Task: estimate the HSE06+D3(BJ) result for Ti4GeSe10 (#164) (remark: doubtful: it includes the strain energy of another functional's geometry).
Answer: formation energy -1.1 eV per atom

Task: estimate the PBEsol+DMFT result for Mn2IrCo2PdAl2 (#74).
Answer: largest lasting moment of a d shell in the paramagnet 3.607 μB and largest instantaneous moment of a d shell 3.757 μB